RaMnSbF in P4/nmm by PBEsol (remark: not the ground state; without LO-TO splitting) → highest optical phonon frequency at Γ 225 cm-1
ZrPd5Zn4 in P4/mmm, no. 123, aluminum substituting for zinc (Al(Zn)) (site 2 of 2), 1 in 16 by r2SCAN → electronic density of states near the Fermi level (within about 0.4 eV) 0.415 states/eV per atom
TiNbCo5Al in P4/mmm, no. 123, neutral niobium monovacancy (V(Nb)), 32-atom cell, from the pure elements by PBEsol → formation energy E_f 4.3 eV
YNi2In (10-10) surface in P6_3/mmc, no. 194, 11.3 Å film by HSE06 → work function Φ 3.4 eV
NbOBr2 in C2, no. 5 by r²SCAN+D3(BJ)-ATM → atomic volume 23 Å3/atom
Pb3SeTe2 in P-1, no. 2, neutral tellurium monovacancy (V(Te)) (site 2 of 3), 24-atom cell by DD-r²SCANH (remark: doubtful) → calculated widest band gap in the vicinity of the Fermi level 0.209 eV, calculated E_LUMO − E_HOMO 0.209 eV
Ta3W2Mo3 in R-3m, Nb substituting for Ta, 1 in 12 by PBEsol → electronic density of states near the Fermi level (within about 0.4 eV) 0.541 states/eV per atom
Mg2CdZnO4 in P4/mmm, neutral Zn vacancy, 32-atom cell by B1WC (remark: doubtful: the moment doesn't fit the electron count, so bands are partly filled on this k-mesh) → calculated widest band gap in the vicinity of the Fermi level 1.743 eV, calculated E_LUMO − E_HOMO 0.000 eV, total magnetic moment per cell 1 μB, highest spin moment of any atom 0.177 μB
SrMg6La5 in C2/m, no. 12, neutral lanthanum monovacancy (V(La)) (site 2 of 3), 24-atom cell by HSE06 → electronic density of states near the Fermi level (within about 0.4 eV) 0.948 states/eV per atom
Au5Ag5Sn2 in C2/m, In substituting for Sn, 1 in 6 by r²SCAN+rVV10 → electronic density of states near the Fermi level (within about 0.4 eV) 0.274 states/eV per atom
ZrTiSe2Te2, arsenic substituting for tellurium (As(Te)) (site 4 of 4) in a sheet, 1 in 12 by HSE06 → electronic density of states near the Fermi level (within about 0.4 eV) 0.106 states/eV per atom
Ba2Cu4SnGe3 in C222, no. 21, antimony substituting for germanium (Sb(Ge)) (4-fold site), 1 in 9 by r2SCAN → substitutional energy -0.4 eV
L12 PtNi3 (311) surface, 6.5 Å film by r2SCAN → surface energy per unit area 2.3 J m-2
Ag5Al3 in P-4m2, no. 115 by r2SCAN → unit-cell parameter a 3.982 Å, unit cell dimension c 8.262 Å
CsK2CdF5 (010) surface in Immm, no. 71, 9.6 Å film by r2SCAN → surface energy per unit area 0.5 J m-2
CaNi4Si6 in I-42m, Sn substituting for Si (8-fold site), 1 in 18 by HSE06 → substitutional energy 0.6 eV